## amorphous InGaZnO4 (cooled at 3 K/ps), O atom (neighbours Ga at 1.96 Å (which has 5 O), Zn at 2.00 Å (4 O), In at 2.08 Å (4 O); 2.62 Å from the defect) at an O vacancy holding one H (charge +1; as H on metal; the missing O was bonded to 1 Ga and 2 Zn; nearest metals Ga at 1.5 Å, Zn at 2.0 Å, Zn at 2.6 Å, Ga at 2.9 Å and Ga at 2.9 Å)
HSE06 on r2SCAN geometries results
remark: such values missed their lab check; a learned potential made the glass; includes a lasting rearrangement of the glass; the sign means little, as η is near 1
¹⁷O quadrupole coupling constant (C_Q): 4.63 MHz
electric-field-gradient (EFG) asymmetry η: 0.95